First-principles data

As on Si's site next to interstitial N in diamond cubic Si (Fd-3m) (charge 0, Cs symmetry, local vibrational mode: the 2nd highest of 3) was studied in RPBE at r²SCAN's lattice, where its harmonic wavenumber (64-site cell, one k-point) equals 651 cm-1.
gaseous TaF5(PH3) (name: pentafluoro(phosphine)tantalum) was studied in binary-encounter-Bethe (BEB) theory on Hartree-Fock orbitals with an ωB97M-V threshold (remark: not checked against measurements; Hartree-Fock's electronic state may differ from DFT's), where its total electron-impact ionization cross section at 100 eV equals 11.5 Å², its total electron-impact ionization cross section at 200 eV equals 10.3 Å², its total electron-impact ionization cross section at 500 eV equals 6.72 Å² and its total electron-impact ionization cross section at 1000 eV equals 4.26 Å².
Within r²SCAN+rVV10, hexagonal MoSe₂ (2H, P63/mmc) with 6.25% As occupancy of the Se site (2.0×10²¹ As atoms/cm³) (bulk layered crystal, periodic array of neutral dopants, at the undoped r2SCAN+rVV10 lattice, site symmetry 3m) (remark: not checked against measurements) is found to have a mean nearest-neighbor distance of As of 2.520 Å, a displacement of As from the lattice site of 0.05 Å and a mean nearest-neighbor distance of the replaced atom in the undoped host of 2.530 Å.
One impact of a neutral 36 eV Ar atom on graphite(0001) (incident along the normal, on a line that passes 0.70 Å from C at the top and 0.72 Å from C at the top, slab at 0 K, at the moment of the greatest force on the projectile) was studied in PBEsol on r²SCAN geometries (remark: not checked against measurements; one trajectory, not a mean), where its potential energy (relative to the slab at rest and the projectile far away) equals 15.69 eV.
Sr interstitial in hydrogenated amorphous silicon nitride (a-SiN:H, 20 at.% H) (Fermi level at the middle of the band gap) was studied in DD-PBE0 on r²SCAN geometries (remark: not checked against measurements; the glass is a bond-switching model; no lower charge was tried; the guest binds to a flaw of the glass in some cells), where its most stable charge state equals 0.00 e.
cyclo[C(C(C)(CH))CHCHC(CH₂)CHCH](ads) → cyclo[C(C(C)₂)CHCHC(CH₂)CHCH](ads) + H(ads) on Ru(0001) was studied in rev-vdW-DF2 (remark: not checked against measurements), where its reaction energy (each species adsorbed separately) equals -0.11 eV.
CHC* dissociation into CH* and C* on the Al-terminated RuAl(100) surface was studied in rev-vdW-DF2, where its C-C distance in the transition state (breaking bond) equals 2.32 Å, its magnitude of the transition state's imaginary frequency (rigid slab) equals 171 cm-1, its net Bader charge on the adsorbate in the transition state equals -3.30 e and its zero-point correction to the forward barrier equals -0.07 eV.
Ta₃B₄ (Immm, No. 71) (relaxed using the r2SCAN functional, a the shortest axis and c the longest) was studied in LAK + Boltzmann transport with a constant relaxation time (remark: the same calculation in r2SCAN missed its lab check on Hall coefficients for a constant mean free path; a component's sign depends on the scattering that is assumed), where its ordinary weak-field Hall coefficient at 295 K (negative if electron-like) (field along a) equals -3.15 ×10⁻¹⁰ m³/C, its ordinary weak-field Hall coefficient at 295 K (negative if electron-like) (field along b) equals -0.350 ×10⁻¹⁰ m³/C, its ordinary weak-field Hall coefficient at 295 K (negative if electron-like) (field along c) equals -1.74 ×10⁻¹⁰ m³/C and its ordinary weak-field Hall coefficient at 295 K (negative if electron-like) (averaged over directions) equals -1.75 ×10⁻¹⁰ m³/C.
Within PBE0-D3(BJ)//ωB97X-D3(BJ), the gas-phase protolysis SnCl2 + N2H4 → Sn(NH2NH)Cl + HCl is found to have a reaction enthalpy at 298 K of 75.5 kJ/mol.
Within transition-state theory on PBEsol, a single Ru adatom at a close-packed step of Ta(110) (remark: the same calculation in r2SCAN+rVV10 missed its lab check on barriers) is found to have a rate per path of hopping along the step's foot (25 °C) of 440 s⁻¹, a rate per path of hopping along the step's foot (100 °C) of 38000 s⁻¹, a rate per path of hopping along the step's foot (250 °C) of 6e+06 s⁻¹ and a rate per path of hopping along the step's foot (400 °C) of 1e+08 s⁻¹.
Within DFT-PBEsol, Mg-Ta co-doped wurtzite AlN with 16.7% Mg and 8.33% Ta on the cation sites ((0001) epitaxial film, biaxial strain of -1%, alloy modelled by one Al₃₆Mg₈Ta₄N₄₈ SQS, spatially uniform P reversal passing through hexagonal BN-like layers) (remark: not checked against measurements) is found to have a switching barrier of 357.0 meV per formula unit, an energy of the reversed state relative to the start, with the dopants left in place of 6.4 meV per formula unit and a spontaneous polarization (half the charge switched along c) of 131.3 μC/cm².
Within PBE0-D3(BJ)//ωB97X-D3(BJ), CH₂ClCH₂Cl → CH₂ClCH₂ + Cl (gas phase) (parent molecule: 1,2-dichloroethane) (remark: not checked against measurements) is found to have a bond dissociation energy at 0 K of 3.50 eV.
the reaction Si(CH3)2(N(C(CH3)(NCH3))(CH3))* → Me-amd* + Si(CH3)2* on Cu(111) (Me-amd: N,N'-dimethylacetamidinate) was studied in rev-vdW-DF2 (remark: this method missed its lab check), where its activation barrier from the adsorbed reactant equals 0.64 eV.
interstitial hydrogen in low-density amorphous InGaZnO₄ (4.75 g/cm³) (realization no. 2 of the 168-atom cell) was studied in DD-PBE0 + transition-state theory with r²SCAN prefactors (remark: a learned potential made the glass; the activation energy is too high, to judge by measurements), where its activation energy of the defect's diffusivity (charge +1, 100 to 400 °C) equals 1.67 eV and its log10 of the diffusivity's Arrhenius prefactor in cm²/s (charge +1, 100 to 400 °C) equals -1.3.
the Σ73 (830)[001] symmetric tilt grain boundary in fcc Rh was studied in DFT-PBEsol (remark: not checked against measurements), where its work of separation equals 4.30 J/m².
polar Pca2₁ ZrO₂ containing Y on 6.25% of cation sites together with compensating O-site vacancies on 1.56% of O sites ((111)-oriented film at -1% biaxial strain, single Zr₃₀Y₂O₆₃ special quasirandom structure, lowest unconstrained polarization-switching path found for 32 formula units) was studied in DFT-r2SCAN (remark: not checked against measurements), where its switching barrier equals 28.4 meV per formula unit.
Within transition-state theory on optB88-vdW//r²SCAN+rVV10 (no better than guessing on published processes), the initial uptake of MoCl5 after the inhibitor butanal (100 Pa; a layer with a one-molecule gap in each cell wherever it stays) on clean Mo(110) vs. amorphous HfO₂ with 6.7 OH/nm² (precursor partial pressure 10 Pa) (remark: r2SCAN+rVV10 missed its lab check on sticking probabilities; first steps on ideal surfaces, not a film's selectivity; one patch of a glass that a learned potential made; the limits are for a further step that takes 1 s or no time; this approach missed its lab check on selectivity; uptake on HfO2 is rough; uptake on Mo(110) is rough) is found to have a lower limit of log10 of the uptake rate on Mo(110) over that on HfO2 (250 °C) of -2.9, a lower limit of log10 of the uptake rate on Mo(110) over that on HfO2 (400 °C) of -4.1, a lower limit of log10 of the uptake rate on Mo(110) over that on HfO2 (550 °C) of -5.4, a upper limit of log10 of the uptake rate on Mo(110) over that on HfO2 (250 °C) of 0.0, a upper limit of log10 of the uptake rate on Mo(110) over that on HfO2 (400 °C) of 0.0 and a upper limit of log10 of the uptake rate on Mo(110) over that on HfO2 (550 °C) of 0.0.
Within scalar-relativistic r²SCAN, an isolated system of one neutral lithium atom and one neutral sulfur atom (lowest-energy state found, classical scattering from the repulsive branch, S incident on Li at rest, as a function of laboratory energy) (remark: not checked against measurements) is found to have a nuclear stopping cross section (at 562 eV) of 228 eV Å², a nuclear stopping cross section (at 1686 eV) of 332 eV Å², a nuclear stopping cross section (at 5620 eV) of 407 eV Å² and a nuclear stopping cross section (at 16859 eV) of 375 eV Å².
Within r²SCAN+rVV10, one calcium atom on an unsupported, defect-free monolayer of 1T-TiS₂ (remark: this method missed its lab check) is found to have a binding energy (at its deepest site, against the free atom, positive if bound) of 5.01 eV, an energy relative to the free atom (at the transition state for passing through) of -0.50 eV, an energy relative to bulk Ca (at its deepest site) of -2.78 eV and an energy relative to bulk Ca (at the transition state for passing through) of 1.74 eV.
N at the Σ3 (111)[1-10] STGB of Mo (bcc) (interstitial occupancy, solute areal density of 1.45×10¹⁴ cm⁻²) was studied in LAK + Landauer transport (remark: the same calculation in r2SCAN missed its lab check on pure metals' clean boundaries; may not be converged), where its specific resistance added to the clean boundary's equals 0.058 fΩ m², its specific resistance equals 0.862 fΩ m², its mean electron reflection probability equals 50.0 % and its Landauer conductance per area equals 0.5803 ×10¹⁵ S/m².
the gas-phase reaction TaCl4(NiPr2) → TaHCl4 + iPrN=CMe2 was studied in transition-state theory on CCSD(T)//PBE0-D3(BJ) (remark: not checked against measurements; the saddle lies below the separated products), where its log10 of the high-pressure rate constant in s⁻¹ (200 °C) equals -8.0, its log10 of the high-pressure rate constant in s⁻¹ (300 °C) equals -4.3 and its log10 of the high-pressure rate constant in s⁻¹ (400 °C) equals -1.7.
Within r²SCAN+rVV10, Mg-Ti co-doped wurtzite AlN with 16.7% Mg and 16.7% Ti on the cation sites ((0001) film, εxx = εyy = +1%, single SQS cell (Al₃₂Mg₈Ti₈N₄₈), single ferroelectric domain) (remark: not checked against measurements) is found to have an elastic constant C11 of 320 GPa, an elastic constant C12 of 131 GPa, an elastic constant C13 of 120 GPa, an elastic constant C33 of 227 GPa and an elastic constant C44 of 108 GPa.
An In atom (bonded to 6 O at 2.13 to 2.44 Å) in amorphous In-Ga-O with In:Ga = 2:1 (quenched sample no. 1, free of defects) was studied in r²SCAN with semicore states (remark: such values missed their lab check, which had only other elements; a learned potential made the glass), where its quadrupole coupling C_Q of ¹¹⁵In equals 214 MHz.
Within LDA + Kubo-Greenwood on PBEsol geometries, randomly placed interstitial H atoms in WSi2 (I4/mmm) (12.2 per 100 lattice sites, atoms at rest, averaged over directions) (remark: not checked against measurements; the host has few or slow carriers, so it may be off severalfold) is found to have a residual resistivity of 12.6 μΩ cm and a residual resistivity per defect concentration of 1.0 μΩ cm per % of sites.
Within PBE0-D3(BJ)/SMD//B3LYP-D4 with no outer waters, the aqueous conversion of [ZrCl(H2O)7]³⁺ (dodecahedral, singlet) to [ZrCl(H2O)6]³⁺ (capped trigonal prismatic, singlet) (water in the balanced reaction taken as liquid) (remark: not checked against measurements) is found to have a standard Gibbs energy change at 25 °C of 7.3 kJ/mol.
Within DFT-r2SCAN, wz-AlN with a cation-site Dy concentration of 8.33% (zero pressure, one Al₄₄Dy₄N₄₈ SQS) (remark: not checked against measurements) is found to have a lattice constant a of 3.169 Å and a lattice constant c of 5.034 Å.
Within DFT-r2SCAN, Cu_Si at the (101) twin boundary of MnP-type NiSi (replacing the least crowded silicon atom, one solute atom for every 1.01 nm²) (remark: not checked against measurements) is found to have a segregation energy from a substitutional site in bulk NiSi (negative if bound) of 0.09 eV.
Within r²SCAN with semicore states, an O atom (bonded to 2 Ga and 1 Zn at 1.79 to 1.94 Å) in non-crystalline In–Ga–Zn oxide with [In]:[Ga]:[Zn] = 1:1:2 (quenched sample no. 1, free of defects) (remark: such values missed their lab check; a learned potential made the glass) is found to have a quadrupole coupling C_Q of ¹⁷O of 4.41 MHz.
Within DFT (LDA), wz-AlN with a cation-site Y concentration of 16.7% (zero pressure, one Al₄₀Y₈N₄₈ SQS) is found to have a static permittivity perpendicular to c (at fixed strain) of 9.49 and a static permittivity along c (at fixed strain) of 11.83.
The reaction Mo(cht)(CO)2* + H2 → Mo(cht)(CO)(H2)* + CO on amorphous Al2O3 with 7.2 OH per nm², carrying the product of Mo(cht)(CO)3 → Mo(cht)(CO)2* + CO (1.11 nm² surface unit cell, gas-phase pressure of 10 Pa) was studied in transition-state theory on r²SCAN+rVV10 (remark: not checked against measurements; one patch of a glass that a learned potential made; the ligand could probably leave far faster unaided; the slab has a lower form), where its log10 of the net rate per site in s⁻¹, ignoring competing reactions (150 °C) equals -16.3, its log10 of the net rate per site in s⁻¹, ignoring competing reactions (250 °C) equals -12.2, its log10 of the net rate per site in s⁻¹, ignoring competing reactions (350 °C) equals -9.4 and its log10 of the net rate per site in s⁻¹, ignoring competing reactions (450 °C) equals -7.3.
Within transition-state theory on r²SCAN-D4//PBE0-D3(BJ), the gas-phase reaction Mg(tBu)2 → MgH(tBu) + Me2C=CH2 (remark: not checked against measurements) is found to have a log10 of the high-pressure rate constant in s⁻¹ (200 °C) of 1.3, a log10 of the high-pressure rate constant in s⁻¹ (300 °C) of 3.5 and a log10 of the high-pressure rate constant in s⁻¹ (400 °C) of 5.1.
the surface reaction CH₃CH₂NHCH₃_ads → CH₃NHCH₂CH₂_ads + H_ads on single-crystal Ni(111) was studied in harmonic transition-state theory on optB88-vdW//rev-vdW-DF2 (remark: the same calculation in rev-vdW-DF2 missed its lab check on barriers), where its log10 of the forward rate constant in s⁻¹ (200 °C) equals 5.5, its log10 of the forward rate constant in s⁻¹ (300 °C) equals 6.7, its log10 of the forward rate constant in s⁻¹ (400 °C) equals 7.6, its log10 of the backward rate constant in s⁻¹ (300 °C, per site at unit coverages) equals 7.5 and its log10 of the reaction probability per collision from the gas (300 °C) equals -0.3.